DFT results

HSE06 on r2SCAN geometries gives an O atom (bonded to 4 In; 2.94 Å from the defect) at an O vacancy holding one H (charge -1; as H on metal; the missing O was bonded to 2 In and 1 Ga; nearest metals Ga at 1.9 Å, In at 2.3 Å, In at 2.5 Å, In at 3.6 Å and Ga at 3.7 Å) in amorphous In-Ga mixed oxide with a molar In-to-Ga ratio of 1:1 (remark: such values missed their lab check; a learned potential made the glass; it may ionize in a larger cell; metals trap two of the electrons, and in HSE06 such forms are almost never as stable as charge +1; the sign means little, as η is near 1) a NQCC C_Q for ¹⁷O of -1.84 MHz.
HSE06 on r2SCAN geometries gives an O atom (of a hydroxyl; neighbours Zn at 2.04 Å (which has 4 O), Zn at 2.05 Å (4 O), In at 2.14 Å (5 O); H at 0.979 Å; 0.98 Å from the defect) at interstitial H (charge +1; as a hydroxyl; nearest metals In at 2.5 Å, Zn at 2.5 Å, Zn at 2.6 Å, Zn at 2.8 Å and Zn at 2.8 Å) in amorphous In-Zn mixed oxide with a molar In-to-Zn ratio of 1:5 (remark: such values missed their lab check; a learned potential made the glass; includes a lasting rearrangement of the glass) a NQCC C_Q for ¹⁷O of -5.25 MHz and an electric field gradient asymmetry parameter of 0.67.
LAK on r2SCAN geometries predicts that an O atom (bonded to 2 Ga and 1 Zn; 3.15 Å from the defect) at an O vacancy (charge 0; the missing O was bonded to 1 In and 2 Zn; nearest metals Zn at 1.9 Å, Zn at 2.0 Å, Ga at 2.7 Å, In at 2.7 Å and Zn at 3.5 Å) in a-In–Ga–Zn–O with cation ratio In:Ga:Zn = 1:1:2 (remark: such values missed their lab check; a learned potential made the glass) has a NQCC C_Q for ¹⁷O of 4.76 MHz.
LAK on r2SCAN geometries gives an O atom (bonded to 2 In, 1 Ga and 1 Zn at 1.97 to 2.19 Å) in amorphous In-Ga-Zn oxide (In:Ga:Zn = 3:2:1) (defect-free, quenched sample 6) (remark: such values missed their lab check; a learned potential made the glass) a NQCC C_Q for ¹⁷O of 1.74 MHz.
r2SCAN with semicore states predicts that an O atom (bonded to 2 Ga and 1 Zn at 1.91 to 2.01 Å) in a-In–Ga–Zn–O with cation ratio In:Ga:Zn = 1:3:2 (quenched sample no. 8, free of defects) (remark: such values missed their lab check; a learned potential made the glass) has a NQCC C_Q for ¹⁷O of 3.58 MHz.
HSE06 on r2SCAN geometries predicts that an O atom (bonded to 2 Ga and 1 Zn; 2.85 Å from the defect) at interstitial H (charge -1; as H on metal; nearest metals Ga at 1.6 Å, Ga at 2.0 Å, Ga at 2.5 Å, Ga at 3.1 Å and Zn at 3.4 Å) in amorphous Ga-Zn oxide (Ga:Zn = 2:1) (remark: such values missed their lab check; a learned potential made the glass; usually not the lowest form at this charge) has a NQCC C_Q for ¹⁷O of 4.67 MHz.
r2SCAN predicts that an O atom (bonded to 1 In and 2 Ga; 3.97 Å from the defect) at an O vacancy holding one H (charge -1; as H on metal; the missing O was bonded to 3 Ga; nearest metals Ga at 1.6 Å, Ga at 1.8 Å, Ga at 2.5 Å, Ga at 3.4 Å and Ga at 3.6 Å) in amorphous In-Ga mixed oxide with a molar In-to-Ga ratio of 1:5 (remark: such values missed their lab check; a learned potential made the glass; metals trap two of the electrons, and in HSE06 such forms are almost never as stable as charge +1) has a NQCC C_Q for ¹⁷O of 5.96 MHz and an electric field gradient asymmetry parameter of 0.35.
r2SCAN predicts that an O atom (bonded to 1 Ga and 3 Zn; 3.77 Å from the defect) at an O vacancy (charge 0; the missing O was bonded to 4 Zn; nearest metals Zn at 1.6 Å, Zn at 1.7 Å, Zn at 1.9 Å, Zn at 2.4 Å and Zn at 3.1 Å) in amorphous Ga-Zn mixed oxide with a molar Ga-to-Zn ratio of 1:5 (remark: such values missed their lab check; a learned potential made the glass) has a NQCC C_Q for ¹⁷O of -2.82 MHz and an electric field gradient asymmetry parameter of 0.46.
r2SCAN with semicore states predicts that an O atom (bonded to 1 Ga and 2 Zn at 1.78 to 1.97 Å) in amorphous Ga-Zn oxide (Ga:Zn = 5:1) (defect-free, quenched sample 6) (remark: such values missed their lab check; a learned potential made the glass) has a NQCC C_Q for ¹⁷O of 5.02 MHz.
LAK on r2SCAN geometries gives an O atom (bonded to 1 In and 3 Zn at 1.96 to 2.03 Å) in amorphous In-Zn oxide (In:Zn = 5:1) (defect-free, quenched sample 6) (remark: such values missed their lab check; a learned potential made the glass) a NQCC C_Q for ¹⁷O of 2.69 MHz.
r2SCAN with semicore states predicts that an O atom (bonded to 2 In and 2 Zn at 1.97 to 2.24 Å) in amorphous In-Zn oxide (In:Zn = 1:1) (defect-free, quenched sample 7) (remark: such values missed their lab check; a learned potential made the glass) has a NQCC C_Q for ¹⁷O of -2.11 MHz.
r2SCAN with semicore states predicts that an O atom (bonded to 4 In at 2.06 to 2.26 Å) in amorphous In-Ga mixed oxide with a molar In-to-Ga ratio of 3:1 (quenched sample no. 7, free of defects) (remark: such values missed their lab check; a learned potential made the glass) has a NQCC C_Q for ¹⁷O of 2.40 MHz.
LAK on r2SCAN geometries predicts that an O atom (bonded to 3 Ga and 1 Zn; to 3 Ga without the defect; 2.62 Å from the defect) at interstitial H (charge -1; as H on metal; nearest metals Ga at 1.6 Å, Zn at 2.7 Å, Ga at 3.1 Å, Ga at 3.2 Å and Zn at 3.3 Å) in a-In–Ga–Zn–O with cation ratio In:Ga:Zn = 1:4:1 (remark: such values missed their lab check; a learned potential made the glass; usually not the lowest form at this charge) has a NQCC C_Q for ¹⁷O of -3.04 MHz.
r2SCAN with semicore states gives an O atom (bonded to 1 Ga and 2 Zn at 1.82 to 1.96 Å) in amorphous Ga-Zn oxide (Ga:Zn = 1:1) (defect-free, quenched sample 3) (remark: such values missed their lab check; a learned potential made the glass) a NQCC C_Q for ¹⁷O of 4.88 MHz.
r2SCAN with semicore states predicts that an O atom (bonded to 2 In and 1 Ga at 1.85 to 2.11 Å) in amorphous In-Ga mixed oxide with a molar In-to-Ga ratio of 2:1 (quenched sample no. 4, free of defects) (remark: such values missed their lab check; a learned potential made the glass) has a NQCC C_Q for ¹⁷O of 4.28 MHz.
HSE06 on r2SCAN geometries gives an O atom (bonded to 3 Ga; 2.45 Å from the defect) (the higher in coupling of 2 such) at an O vacancy holding one H (charge -1; as H on metal; the missing O was bonded to 3 Ga; nearest metals Ga at 1.7 Å, Ga at 1.9 Å, Ga at 2.1 Å, Ga at 3.1 Å and Ga at 3.3 Å) in amorphous Ga₂O₃ (remark: such values missed their lab check; a learned potential made the glass; metals trap two of the electrons; includes a lasting rearrangement of the glass) a NQCC C_Q for ¹⁷O of 5.71 MHz.